Calculated properties

BiAsO3 (Pna21); GLLB-SC; computed excess of the least direct gap over the band gap in GLLB-SC: 0.03 eV